Calculated properties

InTeS₂(112̄0) in #166, slab thickness = 3.8 Å; DFT-LDA (remark: doubtful: the k-points may have missed a band edge, or a crossing of bands); density of states N(E) averaged over approximately EF ± 0.2 eV 0.173 states/eV per atom
TaCoNiAl(110) in #216, slab thickness = 4.2 Å; HISS; density of states N(E) averaged over approximately EF ± 0.2 eV 0.870 states/eV per atom